Computed values

| Formula | Space group | Theory | Result |
|---|---|---|---|
| Li2Ni3(P2O7)2 | P2_1/c | r2SCAN+U | energy above hull 0.0 meV/atom; density 3.63 g/cm³ |
| Ba8PtS3I4 | R-3m | r2SCAN+rVV10 | field gradient Vzz (S) -1.25 ×10²¹ V/m²; field gradient's asymmetry (S) 0.27; quadrupole coupling size (S) 2.09 MHz; highest NQR line (S) 1.06 MHz |
| LaNiRu2Ga4 | R-3m | r²SCAN | states at the Fermi level 0.56 per eV per atom |
| Sc2RhCuGa4 | Amm2 | r²SCAN | plasma frequency 3.88 eV; rms Fermi velocity 4.98 ×10⁵ m/s; resistivity times mean free path 17.1 ×10⁻¹⁶ Ω m²; lowest plasma frequency 3.14 eV; highest plasma frequency 4.79 eV; resistivity times mean free path along best axis 11.8 ×10⁻¹⁶ Ω m² |
| BaCoGa6 | P4/mmm | r²SCAN | elastic constant (C11) 116 GPa; elastic constant (C12) 33.3 GPa; elastic constant (C13) 43.2 GPa; elastic constant (C33) 137 GPa; elastic constant (C44) 31.1 GPa; elastic constant (C66) 38.4 GPa |
| Ca3NiSn3 | C2/m | r²SCAN | formation energy -0.65 eV per atom |
| TaFeCoNi | Pmmm | r²SCAN | electrons per atom (filled shells, Ni 3d) 8.8; band centre from the Fermi level (filled shells, Ni 3d) -2.59 eV |
| Na2Li2PaS4 | C2/m | HSE06 | calculated least direct gap 2.24 eV |
| scandium monotelluride | P-6m2 | r2SCAN+rVV10 | field gradient Vzz (Sc) -1.04 ×10²¹ V/m²; field gradient's asymmetry (Sc) 0.00; quadrupole coupling size (Sc) 5.56 MHz; highest NQR line (Sc) 1.19 MHz; field gradient Vzz (Te) 3.41 ×10²¹ V/m²; field gradient's asymmetry (Te) 0.00 |
| LuBiO3 | C2/c | r²SCAN | elastic constant (C11) 149 GPa; elastic constant (C12) 30.7 GPa; elastic constant (C13) 67.1 GPa; elastic constant (C22) 108 GPa; elastic constant (C23) 48.5 GPa; elastic constant (C33) 184 GPa |
| Li2CuO2F | C2/m | r²SCAN | electron effective mass 2.00 electron masses |
| RhRuTe4 | P2_1/c | r²SCAN | states at the Fermi level per eV per atom of its element (Rh 4d) 0.99; states at the Fermi level per eV per atom of its element (Ru 4d) 0.75; states at the Fermi level per eV per atom of its element (Te 5s) 0.078; states at the Fermi level per eV per atom of its element (Te 5p) 0.37 |
| LiCaAlH6 | P-31c | r²SCAN | field gradient Vzz (H) 0.66 ×10²¹ V/m²; field gradient's asymmetry (H) 0.60; quadrupole coupling size (H) 0.046 MHz; highest NQR line (H) 0.041 MHz |
| Sc4SbN2S | P-6m2 | r²SCAN | field gradient Vzz (Sb) -29.0 ×10²¹ V/m²; field gradient's asymmetry (Sb) 0.00; quadrupole coupling size (Sb) 381 MHz; highest NQR line (Sb) 114 MHz; field gradient Vzz (N) 0.09 ×10²¹ V/m²; field gradient's asymmetry (N) 0.00 |
| La8CuSi2 | C2/m | r²SCAN | absorption of a small sphere in water (400 to 700 nm) 17 μm²/μm³; absorption of a small sphere in water (700 to 1350 nm) 4.4 μm²/μm³ |
| C12H25NO13 | P1 | r2SCAN+rVV10 | formation energy -0.62 eV per atom |
| Cs2AgHgCl6 | I4/mmm | HSE06 | sizes of the largest moments within atomic spheres (Ag) 0.36 μB; sizes of the largest moments within atomic spheres (Cl) 0.10 μB |
| Y5AgS8 | I-4 | r2SCAN shifted to the HSE06 gap | refractive index at long wavelengths 2.67; electronic permittivity 7.13; refractive index at 589 nm 2.86; birefringence at long wavelengths 0.010; birefringence at 589 nm 0.023; Abbe number 11 |
| BaMg2In2 | I4/mmm | r²SCAN | bulk modulus 37 GPa |
| SrLaAgS3 | Pnma | r2SCAN+rVV10 | nearest neighbours (Ag–S) 2.55 Å; nearest neighbours (La–S) 2.87 Å; nearest neighbours (Sr–S) 3.02 Å |
| Fr2LiScF6 | Fm-3m | HSE06 | calculated band gap 8.81 eV |
| CsLi2AcSb2 | P-3m1 | r2SCAN + spin-orbit coupling | valence split off energy 0.62 eV; valence spin splitting 0.00 meV; valence spin splitting coefficient α 0.00 eV Å; conduction spin splitting 0.00 meV; conduction spin splitting coefficient α 0.00 eV Å |
| Ca3Ga3Al2 | Cmcm | r²SCAN | formation energy -0.51 eV per atom |
| C19H11Cl2N3O2S | P-1 | r2SCAN+rVV10 | mean Bader charge (C) 0.22 e; mean Bader charge (H) 0.13 e; mean Bader charge (O) -1.22 e; mean Bader charge (N) -1.00 e; mean Bader charge (S) 0.17 e; mean Bader charge (Cl) -0.22 e |
| Sc4AsTeSe2 | P2/m | r²SCAN | volume 21.7 Å³ per atom |
| hexagonal perovskite Ba3DyRu2O9 | - | r²SCAN | electrons per atom (filled shells, O 2p) 5.0; band centre from the valence band top (filled shells, O 2p) -3.37 eV |
| MnTi4S8 | C2/m | r²SCAN | resistivity times mean free path along worst axis 135 ×10⁻¹⁶ Ω m²; spin polarisation of current -7 % |
| In3Al13S21 | Cm | r²SCAN | electron mass (along b) 1.7 m_e; electron mass (at 15° from [10−1]) 2.2 m_e; electron mass (at 33° from the normal to the ab plane) 5.6 m_e |
| Na3CeSb3Se8 | R-3m | r2SCAN+rVV10 | calculated least direct gap 0.73 eV; calculated band gap with spin-orbit coupling 0.64 eV |
| VFeIrZn | F-43m | r²SCAN | colour CIELAB (L*) 81; colour CIELAB (a*) -1; colour CIELAB (b*) 0.00; colour CIELAB (C*) 1 |
| Ta2Co3Si | P6_3/mmc | r²SCAN | wavelength (dip in reflectance) 530 nm; reflectance (dip in reflectance) 52 % |
| K3CrNp3S8 | R-3m | r2SCAN+rVV10 | states at the Fermi level 0.18 per eV per atom |